DFT results

According to r2SCAN meta-GGA, Sr3Ca5 (11-20) (R-3m, No. 166) (6.0 Å film) has a surface energy of 0.51 J/m2.

According to r2SCAN meta-GGA, Cu2HfSe2Te (110) (C2/m, No. 12) (3.8 Å film) has a surface energy of 0.37 J/m2.

At the HISS level, the (110) surface of La6CN2 (P-1) (6.2 Å film) (remark: doubtful: it includes the strain energy of another functional's geometry) shows a surface energy of 0.71 J/m2.

According to DFT (PBEsol), Mn2Fe3Pd3Ni2 (110) (P4mm, No. 99) (5.7 Å film) (remark: not the ground state) has a surface energy of 2.05 J/m2.

According to PET-MAD-S 1.6+D3(BJ) (machine-learned potential), the (11-20) surface of MgZn3S3Se (P3m1) (5.8 Å film) has a surface energy of 0.68 J/m2.

According to DFT (PBEsol), La5FeAg2 (010) (Pbam, No. 55) (6.1 Å film) has a surface energy of 0.81 J/m2.

According to DFT (PBEsol), Ag2SbF8 (010) (C2/m, No. 12) (7.7 Å film) has a surface energy of 0.11 J/m2.

According to HSE06 hybrid DFT, Ba4SrZn5 (110) (P4/mmm, No. 123) (5.6 Å film) (remark: doubtful: it includes the strain energy of another functional's geometry) has a surface energy of 0.43 J/m2.

According to r2SCAN meta-GGA, double perovskite Sr2FeReO6 (100) (I4/m, No. 87) (11.0 Å film) (remark: doubtful) has a surface energy of 1.23 J/m2.

At the MACE-MPA-0 (machine-learned potential) level, Al5AsSb4 (100) (Imm2, No. 44) (8.6 Å film) shows a surface energy of 0.51 J/m2.

At the PET-OMat-S (machine-learned potential) level, Pd2Ag7 (10-10) (P-31m, No. 162) (4.3 Å film) shows a surface energy of 1.07 J/m2.

According to r²SCAN+SOC, Ir3RhAl4 (100) (I4/mmm, No. 139) (10.6 Å film) (remark: doubtful: it includes the strain energy of another functional's geometry) has a surface energy of 2.02 J/m2.

At the SG4 level, the (001) surface of Nb2W (I4/mmm) (4.9 Å film) shows a surface energy of 2.79 J/m2.

According to r2SCAN meta-GGA, Ni2Au3CuSn6 (11-20) (P-31m, No. 162) (3.6 Å film) has a surface energy of 0.77 J/m2.

According to DFT (PBEsol), Zr3C (11-20) (R-3m, No. 166) (9.7 Å film) has a surface energy of 2.18 J/m2.

According to HISS, the (101) surface of Au2SiTe4 (I-42m) (5.2 Å film) (remark: doubtful: it includes the strain energy of another functional's geometry) has a surface energy of 0.20 J/m2.

According to EAM (force field), Ag2CuAl2 (0001) (R-3m, No. 166) (10.7 Å film) has a surface energy of 0.82 J/m2.

According to r²SCAN+SOC, the (11-20) surface of Mo2AlC (R3m) (4.5 Å film) has a surface energy of 2.56 J/m2.

According to SG4, Ru5Ir4 (100) (I4/mmm, No. 139) (16.1 Å film) (remark: doubtful: it includes the strain energy of another functional's geometry) has a surface energy of 3.57 J/m2.

According to DFT (PBEsol), the (100) surface of Sc2Co2Zn (Immm) (7.9 Å film) has a surface energy of 1.83 J/m2.

According to r²SCAN+D3(BJ)-ATM, the (11-20) surface of V4InAlC2 (P-6m2) (7.3 Å film) has a surface energy of 2.88 J/m2.

At the DFT (PBEsol) level, Nb3CN2 (001) (Immm, No. 71) (14.1 Å film) shows a surface energy of 2.17 J/m2.

According to r²SCAN+SOC, MoIr3Al2 (110) (P4/mmm, No. 123) (8.1 Å film) has a surface energy of 2.66 J/m2.

At the DFT-LDA level, the (11-20) surface of NiCu2Al (R3m) (7.9 Å film) (remark: doubtful: it includes the strain energy of another functional's geometry) shows a surface energy of 2.05 J/m2.